First-principles data

GGA-PBE gives δ-TiH2 (Fm-3m) (at 2 GPa) a frequency of the lowest Γ-point optical mode (negative values denote imaginary frequencies) of 1130 1/cm.
GGA-PBEsol gives cubic In3BP4 (P-43m) a theoretical band gap of 0.5 eV.